{"formula": "SrMgGa4", "case": "(10-10) film, about 12 Å thick (on the ordered crystal's own axes), with Pb for the outermost Ga", "xc": "TM", "remark": "doubtful", "DOS near E_F (about ±0.2 eV) [states/eV per atom]": 0.420}
{"formula": "monoclinic Al₃GaGe₂O₁₀", "sg": "Cm", "xc": "r²SCAN", "mean Ga–neighbor distance (6 nearest neighbors) [angstrom]": 1.991, "mean Al–neighbor distance (6 nearest neighbors) [angstrom]": 1.929}
{"formula": "orthorhombic Ga₂AlSb₃", "sg": "Pmm2", "case": "point defect Sn_Ga (site 2 of 3), on 1 of 8 sublattice sites", "xc": "N12", "calculated energy gap between occupied and unoccupied states [eV]": 0.000}
{"formula": "cubic Te", "sg": "Pm-3m", "case": "(110) surface plane, 8.9 Å thin film", "xc": "HSE06", "calculated band gap E_g [eV]": 0.00, "experiment": "bulk Te (P3121): band gap 0.33 eV (0 K, direct)"}
{"formula": "rhombohedral Ba₃Cu₃Si₂", "sg": "R-3m", "case": "point defect Vac_Si⁰, calculated in a cell of 32 atoms", "xc": "PBEsol", "DOS near E_F (about ±0.4 eV) [states/eV per atom]": 0.501}
{"formula": "orthorhombic Mo₂RhPt", "sg": "Pmm2", "case": "point defect Vac_Pt⁰, calculated in a cell of 32 atoms", "xc": "mBEEF", "DOS near E_F (about ±0.4 eV) [states/eV per atom]": 0.697}
{"formula": "IrNiSi", "sg": "F-43m", "case": "(110) surface, 7.7 Å film", "xc": "r²SCAN", "calculated band gap E_g [eV]": 0.00}
{"formula": "monoclinic Fe₅Ga", "sg": "C2/m", "xc": "r²SCAN", "formation enthalpy [eV atom⁻¹]": -0.09}
{"formula": "Ta6TiC7", "sg": "R-3m", "xc": "PBEsol", "DOS near E_F (about ±0.4 eV) [states/eV per atom]": 0.304}
{"formula": "trigonal CaPdSn", "sg": "P31m", "case": "point defect Ag_Pd (next to 6 Ca and 3 Sn), on 1 of 9 sublattice sites", "xc": "r²SCAN", "DOS near E_F (about ±0.4 eV) [states/eV per atom]": 0.465}
{"formula": "orthorhombic Mg₂PdO₄", "sg": "Cmmm", "case": "point defect Ir_Pd, on 1 of 4 sublattice sites", "xc": "HSE06", "cell spin magnetic moment [μ_B]": 1, "largest local magnetic moment (spin contribution) [μ_B]": 0.607}
{"formula": "orthorhombic AlOCl", "sg": "Pca2₁", "case": "nanosheet, number of layers: 1", "xc": "rMS-RPBEl", "remark": "doubtful: it includes the strain energy of another functional's geometry", "formation enthalpy [eV atom⁻¹]": -2.29}